DFT results

At the r2SCAN+SOC level, ZrCu3 in P63/mmc shows a cell volume per atom of 14 Å³/atom. According to r2SCAN, TaW7 in P4/mmm has a cell volume per atom of 16 Å³/atom. At the LDA level, CsTlK2I4 in P2/m shows a cell volume per atom of 42 Å³/atom. At the rVV10 level, NaSnBr3 (sodium tin bromide) in Cmc21 shows a cell volume per atom of 32 Å³/atom. According to PBEsol, Al3NPAs in Imm2 (at p = 10 GPa) has a cell volume per atom of 16 Å³/atom. According to PBEsol, Lu2Ni2Ga in Immm has a cell volume per atom of 17 Å³/atom. According to SevenNet-0 (machine-learned potential), YCd2BiO6 in R3 has a cell volume per atom of 15 Å³/atom. At the HSE06 level, Cs2MgI2Cl2 in I4/mmm ([100] axis strained uniaxially by -0.75%) shows a cell volume per atom of 38 Å³/atom.